gaseous Ir(hfac)(cod), name: (1,5-cyclooctadiene)(hexafluoroacetylacetonato)iridium by G0W0@ωB97X-D3(BJ)//ωB97X-D3(BJ) (remark: not checked against measurements) => binding energy of occupied level 25 (counted from the highest, with levels of like energy grouped) 16.9 eV, binding energy of occupied level 26 (counted from the highest, with levels of like energy grouped) 17.0 eV, binding energy of occupied level 27 (counted from the highest, with levels of like energy grouped) 17.4 eV, binding energy of occupied level 28 (counted from the highest, with levels of like energy grouped) 17.4 eV, binding energy of occupied level 29 (counted from the highest, with levels of like energy grouped) 18.4 eV, binding energy of occupied level 30 (counted from the highest, with levels of like energy grouped) 18.4 eV
gaseous MoO2Cl2(py), name: dichlorodioxo(pyridine)molybdenum by G0W0@ωB97X-D3(BJ)//ωB97X-D3(BJ) (remark: not checked against measurements) => binding energy of occupied level 25 (counted from the highest, with levels of like energy grouped) 26.4 eV, binding energy of occupied level 26 (counted from the highest, with levels of like energy grouped) 28.2 eV, binding energy of occupied level 27 (counted from the highest, with levels of like energy grouped) 30.4 eV
gaseous CoF2(NH2), name: amidodifluorocobalt by G0W0@ωB97X-D3(BJ)//ωB97X-D3(BJ) (remark: not checked against measurements) => binding energy of occupied level 25 (counted from the highest, with levels of like energy grouped) 35.1 eV, binding energy of occupied level 26 (counted from the highest, with levels of like energy grouped) 35.7 eV
gaseous NbCl5(py), name: pentachloro(pyridine)niobium by G0W0@ωB97X-D3(BJ)//ωB97X-D3(BJ) (remark: not checked against measurements) => binding energy of occupied level 25 (counted from the highest, with levels of like energy grouped) 26.2 eV, binding energy of occupied level 26 (counted from the highest, with levels of like energy grouped) 30.2 eV